Calculated properties

Task: estimate the rMS-RPBEl result for monoclinic HfTaNb2W4 (C2/m, No. 12) (remark: doubtful: it includes the strain energy of another functional's geometry).
Answer: ΔH_f 0.02 eV/atom

Q: What does vdW-DF-C09 give for tetragonal BaNiPb3 (I4mm, No. 107)?
A: The ΔH_f is -0.30 eV/atom.

Task: estimate the rVV10 result for orthorhombic Nb6MoPd (Cmmm, No. 65) (remark: doubtful: it includes the strain energy of another functional's geometry).
Answer: ΔH_f -0.10 eV/atom

Q: What does PET-MAD-S 1.6 (machine-learned potential) give for SrMgPd2Zn (I-4m2)?
A: The ΔH_f is -0.61 eV/atom.

Q: What does MACE-MPA-0 (machine-learned potential) give for ScHfZrTi5 (Amm2)?
A: The ΔH_f is 0.04 eV/atom.

Task: estimate the r2SCAN result for Hf3Ir4Si4 (Immm).
Answer: ΔH_f -1.03 eV/atom

Task: estimate the MACE-MPA-0+D3(BJ) (machine-learned potential) result for monoclinic CH7N7O4 (Pc, No. 7) (remark: doubtful: it relaxed to a cell whose proportions differ from the given one's by over 8%).
Answer: ΔH_f -0.38 eV/atom

Task: estimate the PBEsol result for tetragonal HgSc2Zr (P4/mmm, No. 123).
Answer: ΔH_f -0.29 eV/atom

Q: What does PET-OMAD-S (machine-learned potential) give for monoclinic Zr4Au (C2/m, No. 12)?
A: The ΔH_f is -0.23 eV/atom.

Q: What does MS2 give for cubic Cs3AsF6 (Fm-3m, No. 225) (remark: doubtful: it includes the strain energy of another functional's geometry)?
A: The ΔH_f is -2.49 eV/atom.

Task: estimate the PBEsol result for HgGa2Te2Se2 (P1).
Answer: ΔH_f -0.36 eV/atom

Task: estimate the PET-OMat-S (machine-learned potential) result for orthorhombic Pd3CoPtNi7 (Pmm2, No. 25).
Answer: ΔH_f 0.02 eV/atom

Q: What does HSE06 give for Zn2Sn2AsP2Sb (P1) (remark: doubtful: it includes the strain energy of another functional's geometry)?
A: The ΔH_f is -0.20 eV/atom.

Task: estimate the PET-OMat-S (machine-learned potential) result for NiAg6 (I4/mmm).
Answer: ΔH_f 0.08 eV/atom

Task: estimate the PET-OMat-S+D3(BJ) (machine-learned potential) result for monoclinic Al3TeSe2 (C2/m, No. 12).
Answer: ΔH_f -0.51 eV/atom

Q: What does r2SCAN give for rhombohedral GdYP2 (R-3m, No. 166) (remark: doubtful: it includes the strain energy of another functional's geometry)?
A: The ΔH_f is -1.82 eV/atom.

Task: estimate the GAM result for monoclinic In5AlP6 (C2/m, No. 12).
Answer: ΔH_f 0.37 eV/atom

Task: estimate the r2SCAN+SOC result for NbMoCdC (P-3m1) (remark: doubtful: it includes the strain energy of another functional's geometry).
Answer: ΔH_f -0.20 eV/atom

Q: What does PBEsol give for monoclinic Na2Bi2O2SSe (Cm, No. 8) (remark: doubtful: it relaxed to a cell whose proportions differ from the given one's by over 8%)?
A: The ΔH_f is -0.96 eV/atom.

Task: estimate the PBEsol result for monoclinic Ga2NP (Cm, No. 8).
Answer: ΔH_f -0.34 eV/atom

Task: estimate the PBEsol result for tetragonal Sc3IrRhPb (I4/mmm, No. 139) (I4/mmm order with 100% unlike pairs).
Answer: ΔH_f -0.81 eV/atom

Task: estimate the r2SCAN result for KLaZrSnO6 (P-42c).
Answer: ΔH_f -2.96 eV/atom

Q: What does HSE06 give for Heusler VCo2Si?
A: The ΔH_f is -0.54 eV/atom.

Task: estimate the HSE06 result for cubic EuMg2La (Fm-3m, No. 225) (remark: doubtful: it includes the strain energy of another functional's geometry).
Answer: ΔH_f -0.10 eV/atom

Task: estimate the r2SCAN result for Ba2Bi2O7 (Imma).
Answer: ΔH_f -1.87 eV/atom

Q: What does PBEsol give for trigonal NaAlTe2 (P-3m1, No. 164)?
A: The ΔH_f is -0.62 eV/atom.

Task: estimate the SevenNet-0 (machine-learned potential) result for rhombohedral Hf5C4N (R-3m, No. 166).
Answer: ΔH_f -1.19 eV/atom

Q: What does PBEsol give for monoclinic Lu2ZrTaN4 (P2/m, No. 10)?
A: The ΔH_f is -1.80 eV/atom.

Task: estimate the TM result for tetragonal Sr4Hf3O10 (I4/mmm, No. 139) (remark: doubtful: it includes the strain energy of another functional's geometry).
Answer: ΔH_f -3.41 eV/atom

Q: What does rVV10 give for monoclinic Au2SiSe3 (Cc, No. 9) (remark: doubtful: it includes the strain energy of another functional's geometry)?
A: The ΔH_f is -0.08 eV/atom.

Q: What does SevenNet-l3i5 (machine-learned potential) give for HfFeH (Pmma)?
A: The ΔH_f is -0.36 eV/atom.

Q: What does MS-B86bl give for V4SiSe8 (F-43m)?
A: The ΔH_f is -0.66 eV/atom.